{"formula": "WSr3N4", "sg": "Pmn21, orthorhombic", "xc": "r2SCAN", "W 5d electron count per atom (filled states)": 3.5, "occupied W 5d band center relative to the valence band maximum [eV]": -3.05, "N 2p electron count per atom (filled states)": 4.5, "occupied N 2p band center relative to the valence band maximum [eV]": -1.69}
{"formula": "Ti4Ni5Cu", "sg": "P4/mmm", "xc": "r2SCAN", "Ti 3d electron count per atom (filled states)": 2.9, "EF-referenced center of mass of the occupied Ti 3d partial DOS [eV]": -2.43, "Ni 3d electron count per atom (filled states)": 8.8, "EF-referenced center of mass of the occupied Ni 3d partial DOS [eV]": -2.45, "Cu 3d electron count per atom (filled states)": 9.7, "EF-referenced center of mass of the occupied Cu 3d partial DOS [eV]": -3.21}
{"formula": "AgBi6O4(AsO4)4", "sg": "P-1", "xc": "r2SCAN", "Ag 4d electron count per atom (filled states)": 9.4, "occupied Ag 4d band center relative to the valence band maximum [eV]": -2.69, "Bi 6s electron count per atom (filled states)": 1.8, "occupied Bi 6s band center relative to the valence band maximum [eV]": -8.05, "Bi 6p electron count per atom (filled states)": 1.3, "occupied Bi 6p band center relative to the valence band maximum [eV]": -3.64}
{"formula": "Pb2SmAl3O8", "sg": "Pn-3m", "xc": "r2SCAN", "Pb 6s electron count per atom (filled states)": 1.8, "occupied Pb 6s band center relative to the valence band maximum [eV]": -5.40, "Pb 6p electron count per atom (filled states)": 1.0, "occupied Pb 6p band center relative to the valence band maximum [eV]": -2.25, "Sm 5d electron count per atom (filled states)": 1.1, "occupied Sm 5d band center relative to the valence band maximum [eV]": -2.33}
{"formula": "In6La11Si4", "sg": "I4/mmm, tetragonal", "xc": "r2SCAN", "La 5d electron count per atom (filled states)": 2.1, "EF-referenced center of mass of the occupied La 5d partial DOS [eV]": -1.62, "La 4f electron count per atom (filled states)": 0.1, "EF-referenced center of mass of the occupied La 4f partial DOS [eV]": -1.04, "In 5s electron count per atom (filled states)": 1.2, "EF-referenced center of mass of the occupied In 5s partial DOS [eV]": -5.20}
{"formula": "ThCeCa2N4", "sg": "P2/m, monoclinic", "xc": "r2SCAN", "Ce 5d electron count per atom (filled states)": 1.8, "occupied Ce 5d band center relative to the valence band maximum [eV]": -1.87, "Ce 4f electron count per atom (filled states)": 0.9, "occupied Ce 4f band center relative to the valence band maximum [eV]": -0.83, "Th 6d electron count per atom (filled states)": 1.9, "occupied Th 6d band center relative to the valence band maximum [eV]": -1.92}
{"formula": "IrU2C2", "sg": "I4/mmm, tetragonal", "xc": "r2SCAN", "U 6d electron count per atom (filled states)": 2.6, "U 5f electron count per atom (filled states)": 2.7, "EF-referenced center of mass of the occupied U 5f partial DOS [eV]": -1.14, "Ir 5d electron count per atom (filled states)": 7.7, "EF-referenced center of mass of the occupied Ir 5d partial DOS [eV]": -3.16, "C 2p electron count per atom (filled states)": 2.9}
{"formula": "Tl4KF5", "sg": "I4/m, tetragonal", "xc": "r2SCAN", "K 3p electron count per atom (filled states)": 6.0, "occupied K 3p band center relative to the valence band maximum [eV]": -10.83, "Tl 6s electron count per atom (filled states)": 1.7, "occupied Tl 6s band center relative to the valence band maximum [eV]": -2.63, "Tl 6p electron count per atom (filled states)": 0.6, "occupied Tl 6p band center relative to the valence band maximum [eV]": -2.69}
{"formula": "AgSbF7", "sg": "Pnma", "xc": "r2SCAN", "F 2p electron count per atom (filled states)": 5.6, "occupied F 2p band center relative to the valence band maximum [eV]": -2.80}
{"formula": "TlNF", "sg": "P21/c, monoclinic", "xc": "r2SCAN+rVV10", "F 2p electron count per atom (filled states)": 5.6, "occupied F 2p band center relative to the valence band maximum [eV]": -2.48}
{"formula": "CuBi2S3", "sg": "P-1, triclinic", "xc": "r2SCAN+rVV10", "Bi 6s electron count per atom (filled states)": 1.9, "occupied Bi 6s band center relative to the valence band maximum [eV]": -10.85, "Bi 6p electron count per atom (filled states)": 2.4, "Cu 3d electron count per atom (filled states)": 9.7, "occupied Cu 3d band center relative to the valence band maximum [eV]": -2.53, "S 3p electron count per atom (filled states)": 4.7}
{"formula": "Zn11Mg17Si", "sg": "Cm, monoclinic", "xc": "r2SCAN", "Zn 3d electron count per atom (filled states)": 10, "EF-referenced center of mass of the occupied Zn 3d partial DOS [eV]": -7.66, "Si 3p electron count per atom (filled states)": 4.2, "EF-referenced center of mass of the occupied Si 3p partial DOS [eV]": -3.33}
{"formula": "FeCaB", "sg": "P4/nmm, tetragonal", "xc": "r2SCAN+rVV10", "Fe 3d electron count per atom (filled states)": 6.9, "EF-referenced center of mass of the occupied Fe 3d partial DOS [eV]": -2.44, "B 2p electron count per atom (filled states)": 2.8, "EF-referenced center of mass of the occupied B 2p partial DOS [eV]": -3.19}
{"formula": "AlPt2Pd6", "sg": "C2/m, monoclinic", "xc": "r2SCAN", "Pd 4d electron count per atom (filled states)": 9.3, "EF-referenced center of mass of the occupied Pd 4d partial DOS [eV]": -2.75, "Pt 5d electron count per atom (filled states)": 9.0, "EF-referenced center of mass of the occupied Pt 5d partial DOS [eV]": -3.04, "Al 3p electron count per atom (filled states)": 2.0, "EF-referenced center of mass of the occupied Al 3p partial DOS [eV]": -4.21}
{"formula": "GaPbCsSe3", "sg": "Cmcm, orthorhombic", "xc": "r2SCAN+rVV10", "Cs 5p electron count per atom (filled states)": 6.0, "occupied Cs 5p band center relative to the valence band maximum [eV]": -8.67, "Pb 6s electron count per atom (filled states)": 1.9, "occupied Pb 6s band center relative to the valence band maximum [eV]": -7.00, "Pb 6p electron count per atom (filled states)": 1.6, "Ga 4s electron count per atom (filled states)": 1.1}
{"formula": "W2FeLi4SbO12", "sg": "P1, triclinic", "xc": "r2SCAN+U", "Sb 5p electron count per atom (filled states)": 1.0, "occupied Sb 5p band center relative to the valence band maximum [eV]": -5.53, "O 2p electron count per atom (filled states)": 5.0, "occupied O 2p band center relative to the valence band maximum [eV]": -2.65}